DFT results

| Crystal | Symmetry | Case | Functional | Remark | Result |
|---|---|---|---|---|---|
| Al_Si defect at a site 4.2 Å beneath the Ru/Si-terminated (110) surface of CsCl-structured RuSi | - | - | r2SCAN+rVV10 on rescaled rev-vdW-DF2 geometries | the same calculation in rev-vdW-DF2 missed its lab check on pure metals | ΔE_sub (Al from Al(s), Si to Si(s)) -0.59 eV |
| clean (001) surface of monoclinic WO3 | - | ordered monolayer of the thiol C12H10S (R-SH → RS* + H*, R = biphenyl-4-yl, H* on a surface anion), coverage 3.69 molecules nm⁻², 2 per surface cell | rev-vdW-DF2 | not checked against measurements; protons moved, so the layer isn't quite the equation's product | monolayer formation energy per molecule from the uncoated substrate and the vapor (negative values favorable) -1.40 eV; areal reaction energy ΔE/A (uncoated surface and gas as reference, ΔE < 0 favorable) -5.2 eV/nm² |
| Ge–Sn bond cleavage in GeH2(OH)-SnH3 (a cluster model of GeSn) by F⁻ in aqueous solution | - | 1 M etchant, +3 explicit H2O, direct reaction, no adduct formed | ωB97M-V/C-PCM//B3LYP-D4 | this method missed its lab check; the change with temperature is unreliable | log10 of the reaction rate per bond in 1/s from the Eyring equation at 80 °C with 1 M etchant -5.3 |
| polar orthorhombic (Pca2_1) HfO2, Gd on 6.25% of cation sites, Si on 3.12% of cation sites, compensating O vacancies on 1.56% of O sites | - | zero stress, single Hf29Gd2SiO63 SQS, homogeneous polarization switching via the tetragonal phase | DFT (PBEsol) | not checked against measurements | barrier height for polarization switching 52.0 meV per formula unit; energy difference between the reversed and initial states at fixed dopant positions 31.3 meV per formula unit; switched charge density along c divided by two (P_s) 46.0 μC cm⁻² |
| oxygen monovacancy in the near-interface region of nitrogen-incorporated SiO2 on the 4H-SiC polar faces | - | 3.0 Å inside amorphous SiO2 from interface 1 between nitrided SiO2 and the (0001) Si face of 4H-SiC, 2-fold Si-coordinated site | HISS | one site in one model; a metastable level in HSE06; a lower state of another sort isn't counted; the same calculation in HSE06 missed its lab check | E_t − E_v (+2/+1), 4H-SiC 1.49 eV |
| Zn at the bcc Mo Σ11 (332)[1-10] symmetric tilt boundary | - | substitutional at a Mo site 0.7 Å from the GB plane, one solute per 0.93 nm² | DFT (r2SCAN) | this method missed its lab check | segregation energy relative to a substitutional site in bulk Mo (negative = favorable segregation) -0.66 eV |
| β-Si3N4 (0001) facet functionalized with NH2 at 6.0/nm² and NH at 6.0/nm² | - | Ga atom (bonded to 3 C, and to N of the surface) of intact adsorbed GaMe3, adsorbate coverage of 0.67 per nm² | PBEsol ΔSCF on r2SCAN+rVV10 geometries | not checked against measurements | ΔE_B(Ga 2p3/2) with Ga bonded to 3 C in gas-phase GaMe3 as zero -3.15 eV |
| C adatom on Ir(111) precovered with 3.9 O atoms per nm² | - | periodic surface cell of 1.03 square nanometres | rev-vdW-DF2 | - | shortest C–Ir bond length between adsorbate and surface 1.92 Å |
| interstitial H at the Σ11 (113)[1-10] symmetric tilt grain boundary in L12 Al3Sc | - | areal solute density 0.9 atoms/nm² | RPBE | not checked against measurements | lowest segregation energy relative to the same kind of site in bulk Al3Sc (negative if bound) -0.73 eV |
| GaN (gallium mononitride) | #186 | ordered alloy with In on 1 of 4 Ga sites, wurtzite, charge-neutral Ga3InN4 supercell, space group P3m1, In occupying entire (0001) planes, uniaxial tension along [0001], other stress components relaxed | DFT (r2SCAN) | - | d(In–N) of the most stretched bond at tensile strain ε = 17.5% 2.959 Å |
| α-cristobalite SiO2(101) with 4.9 single silanols per nm² | - | O atom (in C2H7OSi; bonded to H and Si; accepting an H bond from O, donating an H bond to O) of the adsorbed product of the step O-SiMe2(NMe2)* + H2O → O-SiMe2(OH)* + HNMe2 (earlier: SiMe2(NMe2)2 binds at O-H and loses NMe2 as HNMe2), coverage 0.61 per nm² | r2SCAN on r2SCAN+rVV10 geometries | the product may have lower forms | O Bader charge (ground state) -1.46 e; QTAIM charge of O in the presence of the core hole, including the hole's charge -0.86 e; number of electrons gained by the adsorbate on core-hole formation from Bader analysis, which overestimates the charge transfer 0.13 |
| SOCl2 on OH/H-terminated Si(100)-(2×1), one of each per dimer, with the OH groups all on one side of the dimer row | - | coverage 0.85 per nm², reacted: split into SCl2 (unbound) and O (on Si), 1 S-O bond opened | ωB97M-V//r2SCAN+rVV10 | not checked against measurements; other products may be lower | ΔE_ads, reactive, from the gas phase (exothermic < 0) -3.20 eV |